With optB88-vdW//rev-vdW-DF2, we obtain for the reaction AlCpCl* → AlCl* + (Cp)* on Al/Cu-terminated η2-CuAl(001) (axes b < c < a) (remark: the same calculation in rev-vdW-DF2 missed its lab check) a forward barrier Ea,fwd, referenced to the adsorbed reactant of 0.28 eV.
With r²SCAN+rVV10, we obtain for cleavage fracture on (10-10) planes in zirconium(IV) sulfide (ZrS2) in P-3m1 (1T, interplanar spacing at the cut 1.06 Å, S outermost on both halves) (remark: on a k-mesh that may miss the band edges) a calculated band-gap energy at an unrelaxed cleavage opening of 1.05 Å of 1.19 eV, a calculated band-gap energy at an unrelaxed cleavage opening of 1.4 Å of 1.22 eV, a calculated band-gap energy at an unrelaxed cleavage opening of 1.9 Å of 1.20 eV, a calculated band-gap energy at an unrelaxed cleavage opening of 2.6 Å of 1.21 eV and a calculated band-gap energy at an unrelaxed cleavage opening of 3.6 Å of 1.23 eV.
Calculations on an F atom (bonded to N; one of 3 alike) of intact adsorbed NF3 on pristine monoclinic ZrO2(-111) (adsorption density 0.75 nm⁻²) with r²SCAN ΔSCF on r²SCAN+rVV10 geometries (remark: its lab check passed, but had no case like this; at best metastable, as a reacted form is lower; less sure, as electrons probably drifted into a level that the hole pulls down) yield a F 1s binding energy (referenced to the vacuum level of the adsorbate-free surface, calibrated to one measured line) of 693.80 eV.
Calculations on the reaction CdI* + F* + HI(g) → CdI2* + HF(g) at a top Cd atom (originally bonded to 7 F) on (111) surface of CdF2 (1.50 nm² slab cell) with rev-vdW-DF2//r²SCAN+rVV10 (remark: not checked against measurements; a state may be metastable) yield a reaction energy of the ligand uptake step of -1.03 eV.
Calculations on gaseous Mg(OAc) (name: (acetato)magnesium) with binary-encounter-Bethe (BEB) theory on G0W0 levels//ωB97X-D3(BJ) (remark: not checked against measurements) yield a total electron-impact ionization cross section at 50 eV of 10.1 Å², a total electron-impact ionization cross section at 70 eV of 10.6 Å², a total electron-impact ionization cross section at 100 eV of 10.4 Å², a total electron-impact ionization cross section at 200 eV of 8.36 Å², a total electron-impact ionization cross section at 500 eV of 4.99 Å² and a total electron-impact ionization cross section at 1000 eV of 3.05 Å².
Calculations on an O vacancy near the interface of Al2O3 on In-terminated InP(001) (3.5 Å into the amorphous Al2O3 from interface 1, the upper cation-terminated (001) face of InP against Al2O3, at a site bonded to 3 Al) with HSE06 (remark: one site in one model) yield a net spin magnetic moment in charge state +2 of 0.00 Bohr magnetons and a shortest Al–Al internuclear distance across the vacancy with defect charge q = +2 of 3.34 Å.
Calculations on N on O's site next to Si on In's site in bixbyite In2O3 in Ia-3 (charge +4, C1 symmetry, local vibrational mode: the 2nd highest of 6 found about its light atoms, mainly a stretch of O-Si) with r²SCAN (remark: its lab check passed, but had no case like this; the defect has a further local mode, which wasn't calculated) yield an ω_harm of 979 cm^-1, a harmonic frequency with the defect's ²⁸Si replaced by ³⁰Si of 965 cm^-1 and a harmonic vibrational frequency with ¹⁸O substituted for ¹⁶O at an O site 1.61 Å from the defect Si atom of 955 cm^-1.
With r²SCAN, we obtain for antipolar orthorhombic (Pbca) Hf0.75Zr0.25O2 with Ba on 3.12% of the cation sites and compensating vacancies on 1.56% of the O sites (stress-free, one quasi-random Hf23Zr8BaO63 cell) (remark: not checked against measurements) a shortest axis of the pseudocubic unit cell of 5.021 Å, an intermediate pseudo-cubic cell parameter of 5.105 Å and a max(apc, bpc, cpc) of 5.266 Å.
Calculations on an unsupported (110) film with a thickness of 3.11 nm, made of copper dialuminide (CuAl2) in I4/mcm (29 atomic planes, both surfaces truncated at the Al plane 1.35 Å above the next Al plane, ordered array of 4.9 H adatoms per nm² on the upper surface) with RPBE on rescaled r²SCAN geometries (remark: this method missed its lab check on elements' work functions) yield an electron work function W, mean of the top and bottom sides of 4.23 eV.
Calculations on a defect pair of an Al-on-Sn substitution and an Al-on-Sn substitution in rutile stannic oxide in P42/mnm (charge 0, spin 1, about C1 symmetry, nucleus: Sn with 6 O at 2.02 to 2.23 Å, 3.74 Å from the atom with the most spin) with PBEsol on HSE06 geometries (remark: not a gapped ground state in this method) yield a spin-up minus spin-down electron count in the atom's Voronoi cell of -0.006 electrons.
With rev-vdW-DF2, we obtain for the reaction Ni(CH3N(CH2)CH2CH2N(CH3)CH3)* → Ni* + CH3N(CH2)CH2CH2N(CH3)CH3* on Al-terminated Ni2Al3(10-11) (remark: this method puts whole depositions too far uphill) a ΔE of reaction with adsorbates at infinite separation of 0.00 eV.
Calculations on the reaction HI* → H* + I* on Ir(111) precovered with 13.6 F per nm² (1.03 nm² cell) with harmonic transition-state theory on optB88-vdW//rev-vdW-DF2 (remark: the same calculation in rev-vdW-DF2 missed its lab check on clean surfaces' barriers) yield a log₁₀(k_−1/s⁻¹), reverse step, per site with θ = 1 for each reacting adsorbate, T = 300 °C of 7.1.
Calculations on V_O with 2 added H near the m-HfO2(001)/a-SiO2 interface (at a depth of 0.2 Å in monoclinic HfO2 from interface 1) with HISS (remark: one site in one model; not checked against measurements) yield an Eb relative to 2 free H atoms (positive if bound), at fixed charge q = 0 of 5.61 eV, an Eb relative to 2 free H atoms (positive if bound), at fixed charge q = -1 of 5.58 eV, an Eb relative to 2 free H atoms (positive if bound), at fixed charge q = -2 of 6.26 eV and a binding energy (positive if bound) relative to 2 free H atoms (Fermi level at the CBM of monoclinic HfO2) of 6.26 eV.
With optB88-vdW on rev-vdW-DF2 geometries, we obtain for an ordered monolayer of the phosphonic acid C6H7O3P (R-PO(OH)2 → RPO3* + H2, R = phenyl) on clean nickel (111) surface (grafting density 4.81 molecules/nm², 2 per simulation cell) (remark: not checked against measurements; noisy by about 0.05 eV) a work function of the bare surface of 5.38 eV.
With ωB97X-D3(BJ), we obtain for the reactant complex of the gas-phase protolysis Co(tmeda)Cl2 + (CH3)3CNH2 → Co((CH3)3CNH)(tmeda)Cl + HCl (quartet; tmeda: tetramethylethylenediamine) a r_H–Cl (bond formed during the reaction) of 2.49 Å and a Mayer bond index of the H-Cl bond that the reaction creates of 0.06.
Calculations on the reaction MoCp2Cl2* → MoCpCl2* + (Cp)* on Mo(110) precovered with 5.7 CH3 per nm² (slab cell with a surface area of 1.75 nm²) with harmonic transition-state theory on RPBE//rev-vdW-DF2 (remark: any barrier to entering the layer is left out; no saddle, and the path may rise further; may be too fast, as any rise to the separated fragments isn't counted) yield a log10 of the reactive uptake coefficient at 300 °C, excluding site blocking by the layer of -17.6.
With PBEsol ΔSCF on HSE06 geometries, we obtain for a Ga atom (bonded to 4 O at 1.81 to 1.89 Å; 2.4 Å from the defect's centre; 0.4 Å into the amorphous InGa3Zn2O8 from the interface) at an O vacancy (charge +2; 0.2 Å into the amorphous InGa3Zn2O8 from the interface) in a stack of amorphous Al2O3 on amorphous InGa3Zn2O8 (remark: atoms' shifts narrowly missed their lab check; one small model of the interface; includes a wider rearrangement of the stack) a Ga 2p core-level shift with respect to the mean binding energy in the interior of a-InGa3Zn2O8 without the defect of 0.56 eV, an initial-state contribution to the Ga 2p core-level shift relative to the mean line position inside defect-free amorphous InGa3Zn2O8 of 0.42 eV and a ΔBE(Ga 2p), final-state component, w.r.t. avg. BE inside defect-free a-InGa3Zn2O8 of 0.14 eV.
With r²SCAN, we obtain for oxygen interstitial (O_i) in amorphous Ga-Zn oxide with Ga:Zn = 1:5 (charge state -1, O–Zn bond lengths 1.99, 2.01 and 2.08 Å) (remark: a learned potential made the glass) a Bader effective charge of that O of -1.07 e.
Calculations on a defect pair of a Mg-on-Si substitution and a Si vacancy in 4H-silicon carbide (kk configuration on Si sites, total magnetic moment 1 μ_B for q = -1 and 2 μ_B for q = -2, metastable configuration for q = -2) with r²SCAN (remark: the same atoms are lower as another defect; may be a broken-symmetry spin state; the spin is unsure; the pair isn't bound at some charges; this method missed its lab check) yield a (-/2-) CTL above the VBM of 1.09 eV and a (-/2-) CTL below the CBM of 1.51 eV.
Calculations on a-HfO2/a-Al2O3 interface with a nearby oxygen vacancy (a-Al2O3 side, 5.0 Å from interface 1, site with 3 Al nearest neighbors) with HISS (remark: one site in one model; includes a wider rearrangement of the stack; a lower state of another sort isn't counted; not converged with the cell's size; an unsure charge correction; a lower structure may be missing; the same calculation in HSE06 missed its lab check) yield an effective U for charge state +1 of -0.54 eV.
With PBEsol on HSE06 geometries, we obtain for Ga on Si's site next to Pt on Si's site in diamond cubic Si in Fd-3m (charge 0, spin 1/2, about Cs symmetry, nucleus: Si with 4 Si at 2.35 to 2.36 Å, 5.99 Å from the atom with the most spin, mean of 2 alike) (remark: the isotropic part lacks core polarization) a ²⁹Si isotropic hyperfine coupling constant of -16.9 MHz and an anisotropic part b of the silicon-29 hyperfine interaction (where A∥ = a + 2b) of -2.33 MHz.
Calculations on a defect pair of substitutional C and substitutional P in germanium-I (total magnetization (μB): 1 for q = 0, 0 for q = -1) with DD-r²SCAN (remark: the pair isn't bound at some charges) yield a (0/-) CTL above the VBM of 0.56 eV and a (0/-) CTL below the CBM of 0.14 eV.
With HSE06, we obtain for a near-interface V_Si at SiO2/4H-SiC(11-20) (4H-SiC side of interface 2, 0.7 Å deep, C_3O_1 site) (remark: one site in one model; the defect moves or rebonds away from this site; its rebonding leaves an atom further out short of a bond) a shortest C–C internuclear distance across the vacancy with defect charge q = -1 of 1.63 Å.
With r²SCAN, we obtain for Be migration by the interstitial mechanism in HfN in Fm-3m (remark: not checked against measurements) a migration barrier in all three dimensions of 1.95 eV, a dissolution energy of Be at the rate-limiting saddle point (reference: bulk beryllium) of 6.82 eV, an energy of the true interstitial relative to the lowest-energy configuration, in which it occupies a host site of 0.59 eV and a direct interstitial hopping barrier (no intermediate substitutional configuration) of 1.36 eV.